First-principles data

r²SCAN+rVV10 run on Ga3GeSbAs2 [Imm2] finished: cell volume per atom = 24.2 Å³/atom
G0W0 from r²SCAN (with r²SCAN's spin-orbit coupling added) run on YTiTaO6 [Pna21] finished: minimum vertical band gap from one-shot GW with spin-orbit coupling = 5.16 eV, theoretical energy difference between the lowest direct and fundamental quasiparticle gaps (G₀W₀ including spin–orbit coupling) = 0.00 eV
r²SCAN+rVV10 run on Cu2SiTe3 [Cc] finished: theoretical density = 5.82 g cm⁻³, energy relative to the most stable decomposition products = 21 meV atom⁻¹, cohesive energy of the solid = 3.52 eV/atom [experimental value: Cu2SiTe3 (phase not stated): density 5.69 g/cm³ (X-ray density from lattice parameters)]
r²SCAN+U run on Ni5O8 [P63mc] finished: cell volume per atom = 9.6 Å³/atom
r2SCAN meta-GGA run on (100)-oriented TiTaO4 surface [Cmm2] finished: specific surface energy = 1.00 J m⁻²
r2SCAN meta-GGA run on Y4Si3H4Br4F10 [P-1] finished: formation energy from the elements = -2.65 eV/atom
r2SCAN meta-GGA run on (110)-oriented V3B2 surface [P4/mbm] finished: specific surface energy = 4.08 J m⁻²
HSE06 hybrid DFT run on NdZnPO [R-3m] (remark: without spin-orbit coupling) finished: minimum vertical separation between the two lowest conduction bands near the CBM (HSE06, up to 5 eV) = 0.37 eV
r2SCAN meta-GGA run on CuBSe2 [Pna21] finished: formation energy from the elements = -0.18 eV/atom
r2SCAN meta-GGA run on MgPd [P4/mmm] finished: formation energy from the elements = -0.73 eV/atom
DFT (PBEsol) run on La2ZnSb4 [P-4m2] finished: cell volume per atom = 27.5 Å³/atom
r2SCAN meta-GGA run on LiMgGa [Pnma] finished: hyperbolic bandwidth = 0.00 eV, CIE 1976 a,b chroma = 1, CIELAB lightness = 89, a* value = 0.00, color coordinate b* = 1, minimum ħω_p over polarizations = 2.69 eV
r2SCAN meta-GGA run on (301)-oriented MgSiAs2 surface [C222] finished: specific surface energy = 0.75 J m⁻²
r²SCAN, from the optical spectrum run on Li3Ge [P63/mcm] finished: ħω_p (Drude) = 4.69 eV
r²SCAN+rVV10 run on (01-12)-oriented Sn2As surface [P-3m1] finished: specific surface energy = 0.57 J m⁻²
ensemble Monte Carlo (on r²SCAN's valleys corrected by HSE06) run on MgCd2Te3 [Cc] finished: percentage fall in electron velocity from its maximum on doubling the field = 33 %, electron peak velocity v_peak = 1.44 10⁷ cm/s, field strength at which the electron drift velocity rises to 90% of its maximum = 18 kV/cm, electron mobility parallel to the electric field (Monte Carlo) = 760 cm²/(V s), average carrier energy for electrons under a 100 kV/cm applied field = 0.925 eV, transient electron drift velocity averaged over the initial 50 nm at 100 kV/cm = 3.26 10⁷ cm/s
r²SCAN+rVV10 run on (01-12)-oriented CsTaBr6 surface [R-3] finished: specific surface energy = 0.19 J m⁻²
r2SCAN meta-GGA run on Ba2Pd(PO4)2 [C2/m] finished: formation energy from the elements = -2.64 eV/atom
r2SCAN meta-GGA run on Be4Ge3O10 [Pmn21], temperature: 300 finished: maximum directional lattice thermal conductivity at 300 K from the Boltzmann transport equation with r2SCAN = 30.29 W/(m·K), lattice contribution to the thermal conductivity at 300 K (directional average, single isotope per element, r2SCAN + BTE) = 20.54 W/(m·K), four-phonon contribution to the total scattering rate of heat-carrying phonons at 300 K (BTE, r2SCAN) = 5.4 %, Λ50 at 300 K (phonon BTE, r2SCAN) = 30.0 nm, aa component of the lattice thermal conductivity tensor at 300 K (BTE with r2SCAN force constants) = 30.29 W/(m·K), phonon thermal conductivity along b at 300 K from r²SCAN Boltzmann transport calculations = 8.91 W/(m·K)
r2SCAN meta-GGA run on Ba4Y3AgAl4O15 [P3m1] finished: theoretical density = 5.62 g cm⁻³, energy relative to the most stable decomposition products = 38 meV atom⁻¹, cohesive energy of the solid = 6.18 eV/atom
anisotropic Eliashberg theory in PBEsol run on Nb3As2Te2 [P-3m1] finished: Tc obtained by solving the anisotropic Eliashberg equations = 3.4 K
r²SCAN+rVV10 run on Li2HfP2 [P-3m1] finished: bulk modulus B = 73 GPa
G0W0 from r²SCAN run on SrGaP [Pnma] finished: onset energy of fast electron-initiated impact ionization (G0W0) = 3.3 eV, hole energy at the onset of rapid impact ionization from G₀W₀ = 3.9 eV, G0W0 electron lifetime at 15 eV above the CBM = 0.34 fs, theoretical G0W0 band gap used for the impact ionization rates = 0.90 eV
r2SCAN meta-GGA run on MgAl2SiN4 [Cmc21] finished: formation energy from the elements = -1.45 eV/atom
r2SCAN meta-GGA run on Ti2GaB2 [P-6m2], spin-orbit: if heavy finished: r2SCAN resistivity of a square wire of width 8 nm at 300 K, including any spin-orbit correction = 25.2 μΩ-cm
r²SCAN+rVV10 run on Li3AgPb2Te4 [P-3m1] finished: magnetization M = 0.00 μB/atom
r²SCAN+rVV10 run on Ge3P7Se3 [P21] finished: theoretical density = 3.90 g cm⁻³, energy relative to the most stable decomposition products = 35 meV atom⁻¹, cohesive energy of the solid = 3.55 eV/atom
r²SCAN+rVV10 run on Cs2CdGeSe4 [C2/c] finished: bulk modulus B = 24 GPa
r2SCAN meta-GGA run on (111)-oriented CaCd3Ti2Sn2O12 surface [P1] finished: specific surface energy = 1.34 J m⁻²
HSE06 hybrid DFT run on Be2AlPSe2 [P63mc] finished: theoretical smallest direct band-gap energy Eg,dir = 3.03 eV, theoretical E_gap with SO coupling = 2.98 eV, theoretical density = 3.54 g cm⁻³, energy relative to the most stable decomposition products = 61 meV atom⁻¹
strained cells' stresses (r²SCAN) run on rock-salt ScN [Fm-3m], temperature: 300, bands: hse06, carriers: holes, doping: 19 finished: longitudinal (P-wave) modulus fed into AMSET = 438 GPa
r²SCAN+rVV10 run on SrSn2Bi2 [R-3m] finished: magnetization M = 0.00 μB/atom